Crystal  Case  Method  Remark  Bader charge on the attacked La atom [e]  Bader charge on the leaving O atom [e]
glassy LaAlO₃  reaction La-O + HBr → La-Br + H-O of one molecule with one La-O bond, representative La–O bond of 2.43 Å, attacked La 8-coordinated by O, leaving O bonded to 4 La at 103°, 105° and 110° to the bond, pristine glass before the molecule arrives  r²SCAN+rVV10  a learned potential made the glass  2.14  -1.35